## AuGa2Pd2 [P4/mbm, tetragonal]
DFT-r2SCAN results
electrons per atom (filled shells, Pd 4d): 9.3
band centre from the Fermi level (filled shells, Pd 4d): -3.49 eV
electrons per atom (filled shells, Au 5d): 9.7
band centre from the Fermi level (filled shells, Au 5d): -4.59 eV
electrons per atom (filled shells, Ga 4s): 1.1
band centre from the Fermi level (filled shells, Ga 4s): -7.48 eV

## Ag2Cl9K3Pd [P-3m1, trigonal]
r2SCAN+rVV10 results
interband ε2 (3 eV): 0.87
interband ε2 (5 eV): 0.48

## B6CeCo12 [R-3m, rhombohedral]
DFT-r2SCAN results
electrons per atom (filled shells, Ce 5d): 2.3
band centre from the Fermi level (filled shells, Ce 5d): -3.06 eV
electrons per atom (filled shells, Ce 4f): 1.1
band centre from the Fermi level (filled shells, Ce 4f): -0.66 eV
electrons per atom (filled shells, Co 3d): 7.8
band centre from the Fermi level (filled shells, Co 3d): -2.34 eV

## ZrCrSi [I4/mmm]
DFT-r2SCAN results
states at the Fermi level: 0.44 per eV per atom